Simulation summary

Ni3PtGe2 (P4mm, no. 99); PET-OMat-S (machine-learned potential); lowest optical phonon at the zone centre (negative if imaginary) 73.88 cm⁻¹
Sn2Ca (P-3m1, no. 164); vdW-DF2; shear modulus (Hill average) 15.89 GPa; Young's modulus (Hill average) 40.70 GPa; elastic constant C11 59.24 GPa; elastic constant C12 22.06 GPa; elastic constant C13 20.00 GPa; elastic constant C33 41.01 GPa
Hf2FeLiO6 (R3, no. 146); PBEsol+SOC; net magnetic moment 0.50 μB/atom
Al3Pt2Y (P6/mmm, no. 191); r²SCAN; formation energy -1.10 eV/atom